First-principles data

At the r²SCAN level, Mn7ZnN2 (space group P4/mmm) shows a colour CIELAB (L*) of 75, a colour CIELAB (a*) of 0.00, a colour CIELAB (b*) of 2 and a colour CIELAB (C*) of 2.

At the r²SCAN level, Mg3Rh2Ga (space group Fd-3m) shows a colour CIELAB (L*) of 79, a colour CIELAB (a*) of 3, a colour CIELAB (b*) of -4 and a colour CIELAB (C*) of 5.

According to r²SCAN, Ta₄AlSe₈ (space group F4̄3m) has a colour CIELAB (L*) of 64, a colour CIELAB (a*) of -1, a colour CIELAB (b*) of 6 and a colour CIELAB (C*) of 6.

At the r²SCAN level, ZnCuSr (space group P6̄m2) shows a colour CIELAB (L*) of 85, a colour CIELAB (a*) of -1, a colour CIELAB (b*) of 1 and a colour CIELAB (C*) of 2.